Simulation summary

r2SCAN predicts that the (11-20) surface of Ta3NbC2N2 (space group P-6m2) (6.0 Å film) has a γ$_{surf}$ of 2.93 J m⁻².

PBEsol gives the MoCo$_{2}$Al (110) surface (space group Fm$\bar{3}$m) (d$_{slab}$ = 4.1 Å) (remark: doubtful) a N(E) within ~0.2 eV of E$_{F}$ of 1.128 states/eV per atom.